DFT results

Task: estimate the r2SCAN meta-GGA result for Ca2Cu2Al3(001) surface (C2/m, No. 12) (terminated by Cu over Ca).
Answer: work function Φ 2.90 eV

Task: estimate the r2SCAN with HSE06 band edges result for the V_Si defect in SrMg3SiN4 (I41/a, No. 88).
Answer: emission FWHM at 300 K for electron capture in charge state -1 0.47 eV

Q: What does HSE06 hybrid DFT give for Bi on Ge's site next to C on Ge's site in diamond-cubic Ge (Fd-3m) (remark: shallow levels aren't counted)?
A: The most positive stable net charge is 1 e and the lowest stable charge state is -1 e.

Task: estimate the HSE06 hybrid DFT result for interstitial Ra in Ra2In2O5 (Ima2) (remark: further charges may be stable).
Answer: (2+/1+) thermodynamic transition level above the valence band edge 1.83 eV, (2+/1+) thermodynamic transition level below the conduction band edge 0.06 eV, (1+/0) thermodynamic transition level above the valence band edge 1.87 eV and (1+/0) thermodynamic transition level below the conduction band edge 0.01 eV

Task: estimate the r2SCAN with HSE06 band edges result for the Zn_In defect in InF3 (indium(III) fluoride) (R-3c, No. 167) (remark: further charges may be stable).
Answer: number of unpaired spins in charge state 0 1 and number of unpaired spins in charge state -1 0.00

Q: What does r2SCAN meta-GGA give for the (01-12) surface of Ba3CaBi2O9 (P-3m1) (ending in half a plane of O over BaBi)?
A: The outward relaxation of surface O atoms relative to the slab center is 0.31 Å.

Task: estimate the r2SCAN with HSE06 band edges result for the O_i defect in SrGa2O4 (strontium gallate) (P21/c, No. 14) (Δμ at the growth limit of lowest defect ΔHf).
Answer: defect formation energy ΔHD,q (q = +2, EF = EV) 0.94 eV, defect formation energy ΔHD,q (q = +1, EF = EV) 0.89 eV, defect formation energy ΔHD,q (q = 0, EF = EV) 2.30 eV, defect formation energy ΔHD,q (q = -1, EF = EV) 5.29 eV and defect formation energy ΔHD,q (q = -2, EF = EV) 8.34 eV

Task: estimate the r2SCAN meta-GGA result for Sr2Ir3CuGa4(100) surface (P-4m2, No. 115) (terminated by SrIr2Ga2 over SrIrCuGa2).
Answer: work function Φ 3.70 eV

Q: What does r2SCAN meta-GGA give for hole self-trapping in Ca3B2N4 (Pnnm, No. 58)?
A: The E_trap is 0.13 eV, the level position above the VBM is 0.88 eV and the distortion energy E_dist is 0.75 eV.

Task: estimate the HSE06 hybrid DFT result for BaGdAuSe3(010) surface (Cmcm, No. 63) (terminated by a half-occupied layer of Ba over 2 Se, from the bulk band edges).
Answer: E_vac − E_CBM 0.95 eV

Task: estimate the r2SCAN meta-GGA result for Ag2Te4O11(001) surface (P-1, No. 2) (terminated by a half-occupied layer of Te over Ag).
Answer: outward relaxation of surface Te atoms relative to the slab center -0.14 Å

Task: estimate the HSE06 hybrid DFT result for Al on Zn's site in CdZnS2 (P-4m2).
Answer: (1+/0) thermodynamic transition level above the valence band edge 2.51 eV and (1+/0) thermodynamic transition level below the conduction band edge 0.03 eV

Task: estimate the r2SCAN meta-GGA result for BaLa2CoS5(001) surface (I4/mcm, No. 140) (terminated by a half-occupied layer of S over La2S, from the bulk band edges).
Answer: E_vac − E_CBM 4.73 eV

Q: What does r2SCAN with HSE06 band edges give for the V_P defect in BaAu2P4 (Fddd, No. 70) (Δμ at the growth limit of lowest defect ΔHf)?
A: The defect formation energy ΔHD,q (q = +1, EF = EV) is 1.21 eV, the defect formation energy ΔHD,q (q = 0, EF = EV) is 1.51 eV and the defect formation energy ΔHD,q (q = -1, EF = EV) is 1.85 eV.

Q: What does HSE06 hybrid DFT give for B on Si's site next to Sn on Si's site in diamond cubic Si (Fd-3m)?
A: The E_bind (positive if bound) for EF at the VBM is 0.18 eV, the E_bind (positive if bound) for EF at midgap is 0.18 eV, the E_bind (positive if bound) for EF at the CBM is 0.18 eV and the E_bind (positive if bound) for neutral pair from neutral constituents is 0.18 eV.

Task: estimate the HSE06 hybrid DFT result for the (100) surface of Ag2GeSeS2 (Cmc21) (ending in Ag over S, from the bulk band edges).
Answer: E_vac − E_CBM 4.61 eV